DFT results

compound  system  functional  remark  trap energy ET − EV for the 0/-1 transition, with respect to the a-Hf0.5Zr0.5O2 valence band [eV]
interstitial-type O defect near the boundary of non-crystalline Hf0.5Zr0.5O2 on non-crystalline SiO2  host a-Hf0.5Zr0.5O2, depth from interface 2: 5.8 Å, bonded neighbors: 2 O at q = +2, 1 Hf and 2 Zr at q = -2  TASK  one site in one model; a metastable level in HSE06; its depth differs with its charge; the same calculation in HSE06 missed its lab check  1.33